Q: What does PBEsol give for the band of the rock of CH3 bonded to Si (mixed with the antisymmetric Si-C stretch of CH3 bonded to Si; motion of the slab's own bonds; the 3rd highest in wavenumber of 3 such; 2 modes per cell) at the reacting site before the step O-SiMe3* + ZrCp(NMe2)3 → O-Zr(C5H5)(NMe2)2* + SiMe3(NMe2) (earlier: SiMe3(NMe2) binds at O-H and loses NMe2 as HNMe2) on alpha-cristobalite SiO₂ (101) surface carrying 4.9 × 10¹⁴ single silanols/cm² (in-plane cell area of 1.6 nm²) (remark: not checked against measurements; less sure, as it couples to atoms that were held)?
A: The IR intensity per cell with the field normal to the surface is 0.1 km/mol.